## PbSe, two-dimensional (2D) nanosheet, +0.5% uniaxial strain in its plane, at right angles to a shortest lattice vector
r2SCAN results
strain energy per atom: 0.115 meV atom⁻¹
uniaxial stress as force per unit width (positive for tension): 0.172 N/m

## HfWV2O8 (No. 47)
PBE results
net spin moment: 0.28 μB/atom

## Ga2SeS (No. 156), -1% uniaxial strain along [1-100]
PBE+D3(BJ) results
computed electronic band gap: 1.21 eV

## Sr3GaN3 (No. 176)
PBE results
computed direct band gap: 0.773 eV

## spinel MgGa2O4 (No. 227), +3% biaxial strain in the (001) plane
GFN1-xTB (tight binding) results
strain energy per atom: 4.712 meV atom⁻¹
average of the two in-plane principal stresses (tension taken as positive): 2.179 GPa

## C, two-dimensional (2D) nanosheet
PBEsol results
remark: doubtful
work function Φ: 4.31 eV

## HgTe2I (No. 51)
WC results
ΔE_f: -0.20 eV/atom

## Cs2AgYI6 (No. 123)
PBEsol results
ΔE_f: -1.37 eV/atom